DFT results

| Formula | Case | Method | Remark | VBM depth below vacuum [eV] |
|---|---|---|---|---|
| Hf3Se5Te | sheet | PBE | - | 5.07 |
| H6Na2S6Sn | two-dimensional crystal | PBE+D3(BJ) | - | 5.61 |
| SSe5Sn3 | two-dimensional crystal, ε_biax = +1% in plane | PBEsol | doubtful | 6.05 |
| BiI6Sb | two-dimensional crystal | HSE06 | - | 6.66 |
| Sn2SO | sheet, +1% biaxial strain in its plane | PBEsol | doubtful | 5.18 |
| HgSbSe2S | sheet | r²SCAN | - | 6.04 |
| AgBiClP | two-dimensional crystal | HSEsol | doubtful | 4.53 |
| GePb3SSe2Te | two-dimensional crystal | HSE06 | doubtful | 4.93 |